| Crystal | Symmetry | Method | Remark | Mixing enthalpy with respect to Fm3̄m AlAs and Fm3̄m AlSb [meV atom⁻¹] |
|---|---|---|---|---|
| tetragonal ordered AlSb₀.₅As₀.₅ | P4/mmm, No. 123 | DFT (PBEsol) | doubtful: the cell and its end members may not have kept one structure | 65.23 |